{"formula": "rhombohedral AlLaO3", "sg": "R-3c", "case": "Hf(Al)–v(Al) center, most stable configuration of each charge state", "xc": "HSE06 hybrid DFT", "remark": "rough, as the host's stress is far from linear; it may have changed its form; not checked against measurements", "change in formation energy at -2% biaxial strain in the (001) plane (charge -2, Fermi level at the valence band top) [meV]": 805}